Calculated properties

[B3LYP-D4/C-PCM with 12 explicit outer waters] [Mo(C2H3O2)(H2O)5]2+ cation in aqueous media, octahedral, quartet, ligand bound by 1 carboxyl O; ligand, in any protonation state: acetate: average bond distance between Mo and the carboxyl O of the ligand = 2.103 Å, Mo–water bond distance (avg.) = 2.145 Å, number of solute–outer water hydrogen bonds with the solute as donor = 9, number of H-bonds accepted from outer-shell waters = 4